* Mn2FeCo in I-4m2, neutral vacant Mn site (site 2 of 2), 32-atom cell: DFT-PBEsol (remark: doubtful) density of states within about 0.4 eV of the Fermi level 1.192 states/eV per atom, spin polarisation near the Fermi level 7.29 %, net spin moment of the cell 7.769 μB, largest spin moment on one atom 1.813 μB
* Zr3ZnP in Cmcm: GAM (remark: doubtful: it relaxed to a cell whose proportions differ from the given one's by over 8%) theoretical band gap 0.00 eV
* TiIr2In in I4/mmm: DFT-PBEsol elastic constant C33 343.7 GPa, elastic constant C44 114.5 GPa, Poisson's ratio (Hill average) 0.311
* Mn2Ge in I4/mmm: v2-sregTM theoretical band gap 0.00 eV
* YPdTl in P31m, Au substituting for Tl, 1 in 9: SOGGA (remark: doubtful: it includes the strain energy of another functional's geometry) substitution energy -0.21 eV
* Li4SnO4 in Cmcm: MACE-MPA-0 (machine-learned potential) shear modulus (Hill average) 41.71 GPa, Young's modulus (Hill average) 106.3 GPa, highest zone-centre vibration of the computed cell 632.6 cm⁻¹, Poisson's ratio (Hill average) 0.275, longitudinal speed of sound in a polycrystal 6.173 km/s, transverse speed of sound in a polycrystal 3.440 km/s
* InGaPSb in P3m1: WC density of states within about 0.4 eV of the Fermi level 0.199 states/eV per atom
* Ti2WAl in Fm-3m, (110) surface, 4.5 Å film: HSE12 work function 4.00 eV
* SrCuMnGe2 in I-4m2, (1 0 0) facet, 4.2 Å film: HISS theoretical band gap 0.00 eV
* CdZnO2 in P-4m2, Zn-site Hg, 1 in 8: DFT-PBEsol substitution energy 2.57 eV
* Y2CuS2Te2O14 in P-1: DFT-PBEsol net magnetic moment 0.05 μB/atom
* Sr2Ir3CuGe4 in C222: AM05 density of states within about 0.4 eV of the Fermi level 0.580 states/eV per atom
* CaAuAl in Pnma, neutral Au self-interstitial, 24-atom cell, from the pure elements: optB88-vdW (remark: doubtful: it includes the strain energy of another functional's geometry) formation energy 1.28 eV
* SrAg3Ga2 in P6/mmm, Pb substituting for Ga, 1 in 12: DFT-r2SCAN density of states within about 0.4 eV of the Fermi level 0.431 states/eV per atom
* PbCdSn2Te4 in P2/m, Sb substituting for Pb, 1 in 4: PET-MAD-S 1.6 (machine-learned potential) substitution energy 0.93 eV
* Ge3Si2C in I-4m2, (1 0 0) facet, 5.5 Å film, hydrogen-capped: DFT-r2SCAN ionization energy 4.25 eV
* KSrRhH6 in F-43m, Rh-site Ir, 1 in 8: r2SCAN+D3(BJ)-ATM substitution energy -0.60 eV
* Ti2Ni in I4/mmm, (1 0 1) facet, 14.2 Å film: MS1 density of states within about 0.2 eV of the Fermi level 0.870 states/eV per atom
* Y2MoWAs6 in Pm: DFT-HSE06 (remark: doubtful: it includes the strain energy of another functional's geometry) energy of mixing from YWAs3 and YMoAs3 in the P21/m structure 1.297 meV/atom
* Li3LaAt6 in C2, neutral vacant At site (site 3 of 3), 30-atom cell: DFT-PBEsol net spin moment of the cell 1 μB, largest spin moment on one atom 0.237 μB
* GeSi3C in Cm, neutral vacant C site (next to 1 Ge and 3 Si), 40-atom cell: HSE03 density of states within about 0.4 eV of the Fermi level 0.118 states/eV per atom
* La2Pd7PtAl6 in Pm: AM05 (remark: doubtful: it includes the strain energy of another functional's geometry) energy of mixing from LaPt4Al3 and LaPd4Al3 in the R-3m structure 6.239 meV/atom
* Hf3Cu in P4/mmm, (1 1 0) facet, 11.0 Å film: MS-PBEl work function 3.83 eV
* Cs2PtP2 in Cmcm: DFT-r2SCAN lattice constant a 6.862 Å, lattice constant b 14.85 Å, lattice constant c 6.348 Å